Crystal & Case & Functional & Remark & Quadrupole coupling C_Q of ¹¹⁵In [MHz] \\
\hline
amorphous In$_2$O$_3$ & In atom (bonded to 6 O; 3.20 Å from the defect) at interstitial H (charge +1; as a hydroxyl; nearest metals In at 2.6 Å, In at 2.6 Å, In at 2.6 Å, In at 2.7 Å and In at 2.8 Å) & LAK on r2SCAN geometries & such values missed their lab check, which had only other elements; a learned potential made the glass & 192 \\